Computed values

The reaction O-H* + Cu(dmap)2 → O-Cu(dmap)* + Hdmap (Cu(dmap)2 = bis(1-dimethylamino-2-propoxo)copper) on amorphous SiO₂ with 4.1×10¹⁴ OH/cm² (in-plane cell area 1.45 nm²) was studied in r2SCAN+rVV10 (remark: one patch of a glass that a learned potential made; the slab has a lower form), where its length of the new Cu-O bond in the product equals 1.79 Å.